[r²SCAN+rVV10] SiTe2Se2 [P1]: energy of formation = -0.3 eV/atom
[r²SCAN+rVV10] monoclinic LaAgMgSe3 [C2/m, #12]: net moment = 0.0 μB/atom
[r²SCAN+U] tetragonal Li2FeCrO4 [I-4m2, #119]: energy of formation = -2.2 eV/atom
[HSE06] triclinic Li4NbO5 [P-1, #2]: calculated band gap = 2.2 eV
[r²SCAN+U] monoclinic MgAl4V3B4O16 [Pm, #6]: energy of formation = -2.9 eV/atom
[r2SCAN] Al6ON3 [C2/m]: energy of formation = -1.4 eV/atom
[PBEsol] cubic MnTi3N4 [Pm-3m, #221]: volume = 9 Å³/atom
[r2SCAN] SrNd2Cu2O6 [I4/mmm]: shear modulus = 70 GPa, Young's modulus = 180 GPa
[PBEsol+DMFT at 600 K with a fixed double counting, paramagnetic] tetragonal Ti4CrMnInAl [P4/mmm, #123]: paramagnet's gap by DMFT = 0.0 eV, mass enhancement by DMFT = 1.23, electronic heat capacity coefficient γ by DMFT, per formula unit = 17.6 mJ/(mol K²), instantaneous local moment by DMFT = 1.88 μB, lasting local moment by DMFT = 0.21 μB
[r2SCAN] (111) cubic Ti12Mn12C5 surface [F-43m, #216]: surface energy = 2.0 J/m2
[r²SCAN+rVV10] monoclinic Cu3As2 [C2/m, #12]: energy of formation = 0.0 eV/atom
[r2SCAN] LuGa3O6 [C2/c]: density = 7.15 g/cm³, energy above competing phases = 70 meV/atom, cohesive energy = 5.47 eV/atom
[r²SCAN+rVV10] monoclinic Mn3AlAs3 [Cm, #8]: calculated band gap = 0.4 eV
[r²SCAN+U] triclinic Li3Ni5OF11 [P1, #1]: energy of formation = -2.4 eV/atom
[r²SCAN+rVV10] La2ZnRhSe6 [P1]: net moment = 0.0 μB/atom
[HSE06] monoclinic TbRuO4 [P21/c, #14] (remark: 4f levels left out): calculated least direct gap = 1.91 eV, calculated band gap with spin-orbit coupling = 1.80 eV
[r2SCAN] L10 CoPd: energy of formation = 0.1 eV/atom
[r²SCAN+U] monoclinic Mg5VO6 [C2/m, #12]: volume = 9 Å³/atom
[r2SCAN] (321) cubic Ta4H3 surface [I-43d, #220]: surface energy = 2.2 J/m2
[r2SCAN] monoclinic RbKAgO(NO3) [P2, #3]: net moment = 0.0 μB/atom
[r2SCAN] La3PdInS7 [P63]: energy of formation = -1.6 eV/atom
[r2SCAN] Ti2VMn [Fm-3m], (221) surface: work function = 3.5 eV
[r2SCAN] orthorhombic Ba2Mn2P3H [Cmcm, #63]: bulk modulus = 48 GPa
[r2SCAN] LiBC7 [Pnma]: volume = 9 Å³/atom
[r2SCAN] (321) tetragonal TaNb4Fe4Ge4 surface [I4/m, #87]: surface energy = 2.1 J/m2
[r²SCAN+U] triclinic CoMnF6 [P-1, #2]: energy of formation = -2.4 eV/atom
[r2SCAN] YIn3N4 [Pbam]: energy of formation = -0.3 eV/atom
[r2SCAN] Mn2PtO6 [P42/mnm]: largest atomic moment = 2.39 μB, magnetisation = 0.00 T, lead of parallel spins over the best other order = -61 meV per magnetic atom
[r2SCAN] orthorhombic Mn2Au3Si [Cmcm, #63]: energy of formation = -0.2 eV/atom
[r²SCAN+rVV10] tetragonal AgBiRuO4 [P4/nmm, #129] (remark: the magnetic order is undecided): net moment = 0.1 μB/atom
[r2SCAN] monoclinic Mg2MnNi2Ga [C2, #5]: energy of formation = -0.2 eV/atom
[r2SCAN] monoclinic IrSiO4 [P21, #4]: largest atomic moment = 0.24 μB, magnetisation = 0.00 T, size of the spin polarisation at Fermi level = 0.00 %, lead of parallel spins over the best other order = -5 meV per magnetic atom